Calculated properties

NO₂W₂F₁₃(102) (P1̄) / r2SCAN+rVV10 (remark: may be polar) / specific surface energy: 0.25 J m⁻²
YCa₂Sr₆O₉(0001) (P3̄m1) / r2SCAN+rVV10 / specific surface energy: 0.82 J m⁻²
rutile SnO₂(210) / r²SCAN / specific surface energy: 1.61 J m⁻²
BAs(001) (P4₂/mnm) / r²SCAN / specific surface energy: 1.13 J m⁻²
In₂SeS₂(0001) (R3̄m) / r2SCAN+rVV10 / specific surface energy: 0.14 J m⁻²
Ir₂BaP₂(001) (I4/mmm) / r²SCAN / specific surface energy: 0.67 J m⁻²
Pb₄SrTe₅(130) (I4/m) / r2SCAN+rVV10 / specific surface energy: 0.34 J m⁻²
GdMnCoCu3 (Amm2), (001) surface / r²SCAN / specific surface energy: 1.46 J m⁻²
AlZn₂Pt₄Ti(113) (P4/mmm) / GGA-PBEsol / specific surface energy: 1.61 J m⁻²
NiMgLi₃O₂F₃(110) (I4mm) / r²SCAN / specific surface energy: 0.74 J m⁻²
BiLaO₂Se(131) (Cmcm) / r²SCAN / specific surface energy: 0.68 J m⁻²
Tl₂SiF₆(110) (Fm3̄m) / r2SCAN+rVV10 / specific surface energy: 0.25 J m⁻²